Simulation summary

## Cs2MgI4 in I4/mmm
PBEsol results
lowest optical phonon at the zone centre (negative if imaginary): 32.54 cm⁻¹

## hafnium oxide, (100) film, with a thickness of about 7 Å
WC results
calculated smallest direct gap: 3.801 eV